First-principles data

With BEEF-vdW, we obtain for Cu2FeSc8 (C2/m) an average DOS within approximately ±0.4 eV of the Fermi level of 0.881 states/eV per atom. With vdW-DF2, we obtain for Lu3Ru2Ni (P4/mmm) an average DOS within approximately ±0.4 eV of the Fermi level of 0.510 states/eV per atom. With r2SCAN, we obtain for yttrium at the calcium position (Y_Ca) in AuCaCuLa (F-43m) (on 1 of 8 sublattice sites) an average DOS within approximately ±0.4 eV of the Fermi level of 0.654 states/eV per atom. With vdW-DF-cx, we obtain for bismuth at the ruthenium position (Bi_Ru) in pyrite-type ruthenium dioxide (on 1 of 8 sublattice sites) an average DOS within approximately ±0.4 eV of the Fermi level of 0.600 states/eV per atom. Calculations on SnPt3Se8 (P-3m1) with HSE12 yield an average DOS within approximately ±0.4 eV of the Fermi level of 0.054 states/eV per atom. With r²SCAN+D3(BJ), we obtain for HfTi2Se6 (P-31c) an average DOS within approximately ±0.4 eV of the Fermi level of 0.236 states/eV per atom. With vdW-DF3-opt2, we obtain for TiAl (titanium aluminide) (Pmma) an average DOS within approximately ±0.4 eV of the Fermi level of 1.002 states/eV per atom. With r2SCAN, we obtain for Nb3PdV5 (Imm2) an average DOS within approximately ±0.4 eV of the Fermi level of 1.053 states/eV per atom and a mixing energy relative to Nb8Pd and V8Pd in the I4/mmm structure of 53.74 meV per atom. Calculations on neutral hydrogen in an interstitial position (H_i) in CuPdScSn (F-43m) (32-site supercell) with vdW-DF2 yield an average DOS within approximately ±0.4 eV of the Fermi level of 0.345 states/eV per atom. Calculations on a neutral missing nitrogen atom (V_N) (site 2 of 2) in NSc2 (R-3m) (24-site supercell) with r²SCAN+rVV10 yield an average DOS within approximately ±0.4 eV of the Fermi level of 0.859 states/eV per atom. Calculations on a neutral missing cobalt atom (V_Co) in CoPdSi4 (R-3m) (24-site supercell) with r2SCAN yield an average DOS within approximately ±0.4 eV of the Fermi level of 0.227 states/eV per atom. With r2SCAN, we obtain for niobium at the zirconium position (Nb_Zr) in Si3Y4Zr (P-31m) (on 1 of 4 sublattice sites) an average DOS within approximately ±0.4 eV of the Fermi level of 0.649 states/eV per atom.